Simulation summary

r²SCAN gives Ba3Pd4In2 intermetallic [C2/m] (remark: metallic, and in good metals electrons carry most of the heat) a bulk over shear modulus of 2.83, a longitudinal sound speed of 3.18 km/s, a transverse sound speed of 1.56 km/s, a mean sound speed of 1.75 km/s, a Debye temperature of 173 K and a minimum lattice thermal conductivity of 0.39 W/(m K).
r²SCAN predicts that V3Rh2Pt intermetallic [Imma] (remark: metallic, and in good metals electrons carry most of the heat) has a bulk over shear modulus of 1.98, a longitudinal sound speed of 5.83 km/s, a transverse sound speed of 3.21 km/s, a mean sound speed of 3.57 km/s, a Debye temperature of 444 K and a minimum lattice thermal conductivity of 1.2 W/(m K).
r2SCAN+rVV10 gives Al2Se5 (aluminum selenide) [I4/m] a bulk over shear modulus of 1.12, a longitudinal sound speed of 3.88 km/s, a transverse sound speed of 2.48 km/s, a mean sound speed of 2.73 km/s, a Debye temperature of 280 K and a minimum lattice thermal conductivity of 0.59 W/(m K).
r2SCAN+rVV10 gives Ba2Au2Bi intermetallic [Immm] (remark: metallic, and in good metals electrons carry most of the heat) a bulk over shear modulus of 2.47, a longitudinal sound speed of 2.70 km/s, a transverse sound speed of 1.38 km/s, a mean sound speed of 1.55 km/s, a Debye temperature of 147 K and a minimum lattice thermal conductivity of 0.31 W/(m K).
r²SCAN gives Gd2Mn3Sb4S12 [P-1] a bulk over shear modulus of 1.69, a longitudinal sound speed of 4.03 km/s, a transverse sound speed of 2.32 km/s, a mean sound speed of 2.58 km/s, a Debye temperature of 274 K and a minimum lattice thermal conductivity of 0.62 W/(m K).
r²SCAN gives Ag3CuF7 [Cm] a bulk over shear modulus of 3.98, a longitudinal sound speed of 3.83 km/s, a transverse sound speed of 1.66 km/s, a mean sound speed of 1.88 km/s, a Debye temperature of 235 K and a minimum lattice thermal conductivity of 0.70 W/(m K).
r²SCAN gives ZrFe4P12 [Im-3] (remark: metallic, and in good metals electrons carry most of the heat) a bulk over shear modulus of 1.27, a longitudinal sound speed of 8.41 km/s, a transverse sound speed of 5.21 km/s, a mean sound speed of 5.75 km/s, a Debye temperature of 718 K and a minimum lattice thermal conductivity of 1.8 W/(m K).
r²SCAN gives W6Mn7 intermetallic [R-3m] (remark: metallic, and in good metals electrons carry most of the heat) a bulk over shear modulus of 1.45, a longitudinal sound speed of 5.08 km/s, a transverse sound speed of 3.05 km/s, a mean sound speed of 3.37 km/s, a Debye temperature of 419 K and a minimum lattice thermal conductivity of 1.1 W/(m K).
r²SCAN gives NbV4Cr5 intermetallic [P4/mmm] (remark: metallic, and in good metals electrons carry most of the heat) a bulk over shear modulus of 2.31, a longitudinal sound speed of 5.64 km/s, a transverse sound speed of 2.95 km/s, a mean sound speed of 3.31 km/s, a Debye temperature of 415 K and a minimum lattice thermal conductivity of 1.1 W/(m K).
r2SCAN+rVV10 gives GaAlCl4 [Pnna] a bulk over shear modulus of 2.25, a longitudinal sound speed of 3.18 km/s, a transverse sound speed of 1.68 km/s, a mean sound speed of 1.88 km/s, a Debye temperature of 188 K and a minimum lattice thermal conductivity of 0.41 W/(m K).
r²SCAN predicts that V3Sb2S6 [P63/mcm] (remark: metallic, and in good metals electrons carry most of the heat) has a bulk over shear modulus of 1.91, a longitudinal sound speed of 4.58 km/s, a transverse sound speed of 2.54 km/s, a mean sound speed of 2.83 km/s, a Debye temperature of 310 K and a minimum lattice thermal conductivity of 0.73 W/(m K).
r²SCAN predicts that VMoAu intermetallic [C2/m] (remark: metallic, and in good metals electrons carry most of the heat) has a bulk over shear modulus of 3.12, a longitudinal sound speed of 4.52 km/s, a transverse sound speed of 2.14 km/s, a mean sound speed of 2.41 km/s, a Debye temperature of 286 K and a minimum lattice thermal conductivity of 0.78 W/(m K).